First-principles data

Within r2SCAN, N3S4Cl (space group Cmcm) is found to have a computed least direct gap of 1.81 eV. Within r2SCAN, Hf3Ni3Zn3H2 (space group P-62m) is found to have a magnetic moment of 0.00 μB per atom. AlHTe (space group I-4) was studied in r2SCAN, where its density equals 3.38 g/cm³, its energy above competing phases equals 103 meV/atom and its cohesive energy equals 2.97 eV/atom. Within r2SCAN, double perovskite strontium copper tellurate is found to have a formation energy of -2.02 eV per atom. Within r2SCAN+rVV10, under hydrostatic pressure, Sb2O3 (space group P21) is found to have a bulk modulus under hydrostatic pressure of 22 GPa. Within r2SCAN, NaCo2GaSe4 (space group I-42m) is found to have a volume of 23.8 Å³ per atom. RbLiHfTe3 (space group P21/m) was studied in r2SCAN+rVV10, where its magnetic moment equals 0.00 μB per atom. LuAlO3 (space group R-3c) was studied in HSE06, where its computed band gap equals 7.05 eV.